DFT results

According to v2-sregTM, tantalum tungsten silicide (TaW4Si10) (space group I4/mmm, no. 139) has an average DOS within approximately ±0.4 eV of the Fermi level of 0.172 states/eV per atom.
According to DFT-LDA, a neutral palladium-on-gallium antisite (Pd_Ga) in RhPdGa intermetallic (space group I4mm, no. 107) (27-atom supercell) has an average DOS within approximately ±0.4 eV of the Fermi level of 0.802 states/eV per atom.
According to TM, gold at the palladium position (Au_Pd) in PdNb2S4Se2 (space group C2/m, no. 12) (1 out of 5) (remark: doubtful: it includes the strain energy of another functional's geometry) has an energy of substitution of 1.0 eV.
At the r2SCAN meta-GGA level, lanthanum iron tin oxide (La2FeSnO6) (space group R-3, no. 148) (remark: not the ground state) shows a length of lattice vector a of 5.810 angstrom, a unit-cell parameter c of 13.41 angstrom, a density of 6.966 g/cc, an avg. NN distance rNN of 2.127 angstrom and a shortest nearest-neighbor distance of 2.056 angstrom.
According to HSE06 hybrid DFT, nickel at the platinum position (Ni_Pt) in SrPt2Cd4 intermetallic (space group P42/mnm, no. 136) (1 out of 8) has an energy of substitution of 1.5 eV.
According to DFT (PBEsol), Yb4H4BrCl3 (space group I4mm, no. 107) (remark: doubtful: it relaxed to a cell whose proportions differ from the given one's by over 8%) has a bulk modulus of 39 GPa.
At the DFT (PBEsol) level, indium at the copper position (In_Cu) in delafossite YCuO2 (space group R-3m, no. 166) (1 out of 13) shows an energy of substitution of 0.4 eV.
According to rev-vdW-DF2, a (101)-oriented surface of Pd2CuAl3 intermetallic (space group P4/mmm, no. 123) (8.6 Å thick) (remark: doubtful: it includes the strain energy of another functional's geometry) has a surface energy σ of 1.8 J/m^2.
At the r2SCAN meta-GGA level, a (110)-oriented surface of TiRuRhZn intermetallic (space group F-43m, no. 216) (6.4 Å thick) shows a surface energy σ of 2.2 J/m^2.
At the N12 level, CaLa2Zn intermetallic (space group Immm, no. 71) shows an average DOS within approximately ±0.2 eV of the Fermi level of 1.200 states/eV per atom and a mean Fermi speed of 2.632 10⁵ m/s.
According to N12-SX, a (10-11)-oriented surface of SrO (strontia) (space group P63/mmc, no. 194) (11.9 Å thick) has a calculated band-gap energy of 3.1 eV. In the lab, bulk SrO (Fm-3m) shows a band gap of 5.8 eV.
According to MACE-MPA-0 (machine-learned potential), Ta3NbRu2 intermetallic (space group Amm2, no. 38) has an aggregate shear-wave velocity VS of 2.303 km/s and a ΘD (elastic) of 302.9 K.